Within PBEsol+D3(BJ), In2Ga2PSbAsN (Pm) (remark: doubtful: it includes the strain energy of another functional's geometry) is found to have an energy of mixing ΔE_mix (reference states: In2Ga2PSbAs2 and In2Ga2PSbN2, both in space group Pm) of 43.73 meV/atom.